- Co4PtNi (Pmm2): EAM (force field) lowest Γ-point phonon frequency excluding acoustic modes (imaginary reported as negative) 63.72 cm⁻¹
- tetragonal SnSb2Se2Te2 (I-4m2, tetragonal): PET-OMat-S (machine-learned potential) lowest Γ-point phonon frequency excluding acoustic modes (imaginary reported as negative) -126.0 cm⁻¹
- rhombohedral PbCu3 (R-3m, rhombohedral): PET-OMat-S (machine-learned potential) lowest Γ-point phonon frequency excluding acoustic modes (imaginary reported as negative) 43.99 cm⁻¹
- orthorhombic InMgCl5 (Immm, orthorhombic): SevenNet-l3i5 (machine-learned potential) lowest Γ-point phonon frequency excluding acoustic modes (imaginary reported as negative) -106.4 cm⁻¹
- KSbCl4 (C2/m): PBEsol+D3 (remark: doubtful: it relaxed to a cell whose proportions differ from the given one's by over 8%) lowest Γ-point phonon frequency excluding acoustic modes (imaginary reported as negative) 32.83 cm⁻¹
- trigonal HfSrTeO6 (P312, trigonal): MACE-MPA-0 (machine-learned potential) lowest Γ-point phonon frequency excluding acoustic modes (imaginary reported as negative) 97.22 cm⁻¹
- tetragonal Pd2PtSc (P4/mmm, tetragonal): DFT (PBEsol) lowest Γ-point phonon frequency excluding acoustic modes (imaginary reported as negative) 130.1 cm⁻¹
- rhombohedral AuKC2N2 (R-3m, rhombohedral): DFT (PBEsol) lowest Γ-point phonon frequency excluding acoustic modes (imaginary reported as negative) 55.45 cm⁻¹, average high-frequency dielectric constant 2.635, n_∞ (orientational average) 1.623, birefringence n_∥ − n_⊥ relative to the optic axis 0.253 [experiment: AuKC2N2 (R-3): refractive index = 1.6005 (at 589 nm, in the basal plane)]
- rhombohedral CdCu3O4 (R-3m, rhombohedral): SevenNet-0 (machine-learned potential) lowest Γ-point phonon frequency excluding acoustic modes (imaginary reported as negative) -226.3 cm⁻¹
- WTi2O6 (C2): MACE-MPA-0 (machine-learned potential) (remark: doubtful: it relaxed to a cell whose proportions differ from the given one's by over 8%) lowest Γ-point phonon frequency excluding acoustic modes (imaginary reported as negative) 49.22 cm⁻¹
- Si (C2/m): Stillinger-Weber (force field) lowest Γ-point phonon frequency excluding acoustic modes (imaginary reported as negative) 116.0 cm⁻¹
- rhombohedral GaIn4PSb4 (R3m, rhombohedral): DFT (PBEsol) lowest Γ-point phonon frequency excluding acoustic modes (imaginary reported as negative) 25.65 cm⁻¹
- triclinic C9H5N (P-1, triclinic), P = 1 GPa: PET-OMat-S+D3(BJ) (machine-learned potential) lowest Γ-point phonon frequency excluding acoustic modes (imaginary reported as negative) 49.84 cm⁻¹
- tetragonal Al3MgBa (I-4m2, tetragonal): DFT (r2SCAN) lowest Γ-point phonon frequency excluding acoustic modes (imaginary reported as negative) 109.9 cm⁻¹
- ScCoCuSn (F-43m): PET-OMat-S (machine-learned potential) lowest Γ-point phonon frequency excluding acoustic modes (imaginary reported as negative) 108.3 cm⁻¹
- hexagonal SnSiN2 (P-6m2, hexagonal): rev-vdW-DF2 lowest Γ-point phonon frequency excluding acoustic modes (imaginary reported as negative) -412.2 cm⁻¹
- cubic SrB6 (Pm-3m, cubic), -2.25% axial strain in the [110] direction: AM05 lowest Γ-point phonon frequency excluding acoustic modes (imaginary reported as negative) 141.7 cm⁻¹
- SrCaOsH6 (F-43m): MACE-MPA-0 (machine-learned potential) lowest Γ-point phonon frequency excluding acoustic modes (imaginary reported as negative) 117.3 cm⁻¹
- tetragonal NiPdZr4 (I422, tetragonal): DFT (PBEsol) lowest Γ-point phonon frequency excluding acoustic modes (imaginary reported as negative) 115.6 cm⁻¹
- Hf2TiNi4Ge4 (Immm): DFT (PBEsol) lowest Γ-point phonon frequency excluding acoustic modes (imaginary reported as negative) 82.68 cm⁻¹
- hexagonal Ga2Sr (P6/mmm, hexagonal), +1.5% axial strain in the [1-100] direction: DFT (r2SCAN) (remark: doubtful) lowest Γ-point phonon frequency excluding acoustic modes (imaginary reported as negative) 68.56 cm⁻¹
- orthorhombic Hg4CdS2Se3 (Imm2, orthorhombic): PET-OMAD-S (machine-learned potential) lowest Γ-point phonon frequency excluding acoustic modes (imaginary reported as negative) 16.04 cm⁻¹
- orthorhombic CH3BrClF (Pnma, orthorhombic): rVV10 lowest Γ-point phonon frequency excluding acoustic modes (imaginary reported as negative) 36.56 cm⁻¹
- orthorhombic Mg4CdS2Se3 (Imm2, orthorhombic): PET-OMAD-S (machine-learned potential) lowest Γ-point phonon frequency excluding acoustic modes (imaginary reported as negative) 39.48 cm⁻¹
- orthorhombic Co2Pt2Mo3Ta (Fmm2, orthorhombic): PET-OMat-S (machine-learned potential) lowest Γ-point phonon frequency excluding acoustic modes (imaginary reported as negative) 92.34 cm⁻¹
- tetragonal AuBaSeF (P4/nmm, tetragonal): SevenNet-0 (machine-learned potential) lowest Γ-point phonon frequency excluding acoustic modes (imaginary reported as negative) -72.67 cm⁻¹
- rhombohedral Bi3Zn2Mg2Rb (R-3m, rhombohedral): PET-MAD-S 1.6 (machine-learned potential) lowest Γ-point phonon frequency excluding acoustic modes (imaginary reported as negative) 30.45 cm⁻¹
- S2As2O9 (P21/c), at 2 GPa: MACE-MPA-0+D3(BJ) (machine-learned potential) lowest Γ-point phonon frequency excluding acoustic modes (imaginary reported as negative) 34.47 cm⁻¹
- tetragonal TcCs2FCl5 (I4mm, tetragonal): DFT (PBEsol) lowest Γ-point phonon frequency excluding acoustic modes (imaginary reported as negative) 17.93 cm⁻¹
- cubic HgSrBaGe (F-43m, cubic): DFT (PBEsol) lowest Γ-point phonon frequency excluding acoustic modes (imaginary reported as negative) 56.09 cm⁻¹
- cubic SF6 (Im-3m, cubic), P = 6 GPa: MACE-MPA-0+D3(BJ) (machine-learned potential) lowest Γ-point phonon frequency excluding acoustic modes (imaginary reported as negative) -72.91 cm⁻¹
- trigonal Ni2Co5Si2Ge2 (P3m1, trigonal): MACE-MPA-0 (machine-learned potential) lowest Γ-point phonon frequency excluding acoustic modes (imaginary reported as negative) 76.91 cm⁻¹